First-principles data

When Hf2ZrSe4Te2 [Cm] (at 2 GPa) is calculated with HSE06+D3(BJ) (remark: doubtful), the calculated lowest direct band-gap energy E_dir is 0.558 eV.
We ran evGW0@r2SCAN on Be4Zn2Se5Te [P3m1] (-0.5% biaxial strain in the (0001) plane) and found that its calculated lowest direct band-gap energy E_dir is 3.422 eV.